{"formula": "VMo6", "sg": "R-3m", "case": "(10-11) surface, 3.7 Å film", "xc": "HSE12s", "E_vac − EF [eV]": 3.95}
{"formula": "AgAuLa2Mg4", "sg": "Amm2", "case": "(110) surface, 8.0 Å thick film", "xc": "DFT-PBEsol", "E_vac − EF [eV]": 3.54}